First-principles data

Q: What does HSE06 hybrid DFT give for Zn3Al2Se6 (zinc aluminum selenide) (R3, rhombohedral)?
A: The calculated band gap is 2.8 eV.

Task: estimate the HSE06 hybrid DFT result for Al8P5Bi3 (Amm2, orthorhombic).
Answer: calculated band gap 0.7 eV

Q: What does r2SCAN meta-GGA give for Ni7CuN2 (nickel copper nitride) (P4/mmm, tetragonal) (lattice parameters set to Mn7CuN2 values)?
A: The calculated band gap is 0.0 eV.

Task: estimate the HSE06 hybrid DFT result for Cr3GaC2 (chromium gallium carbide) (P63/mmc, hexagonal) (-0.5% strain applied along the [11-20] axis).
Answer: calculated band gap 0.0 eV

Q: What does r2SCAN meta-GGA give for coesite (silica) (-0.8% strain applied along the [001] axis) (remark: doubtful: a label or description may not fit the structure that was computed)?
A: The calculated band gap is 6.5 eV.
Experimentally, unstrained SiO2 (phase not stated) has a band gap of 9.0 eV (300 K).

Q: What does HSE06 hybrid DFT give for the Zr-Cu-Sn compound ZrCu2Sn (P63/mmc, hexagonal) (-3.6% equibiaxial strain in (0001))?
A: The calculated band gap is 0.0 eV.

Task: estimate the DFT-LDA result for FeSi2 (P4/mmm).
Answer: calculated band gap 0.0 eV
Experimentally, FeSi2 (orthorhombic β, Cmce) has a band gap of 0.85 eV (298 K, direct).

Q: What does B3PW91 give for Na2InBiI6 (sodium indium bismuth iodide) (R3, rhombohedral)?
A: The calculated band gap is 2.7 eV.

Q: What does TM give for Cu2CdSiSe2Te2 (Fmm2, orthorhombic) (-2.25% equibiaxial strain in (100))?
A: The calculated band gap is 0.4 eV.

Task: estimate the LAK result for AgS2TaO7 (Cmcm, orthorhombic) (-0.8% equibiaxial strain in (100)).
Answer: calculated band gap 2.7 eV

Task: estimate the HSE06 hybrid DFT result for HfNb4C5 (hafnium niobium carbide) (R-3m, rhombohedral).
Answer: calculated band gap 0.0 eV

Q: What does DD-r²SCANH give for TlCaSbBr6 (P312, trigonal)?
A: The calculated band gap is 3.9 eV.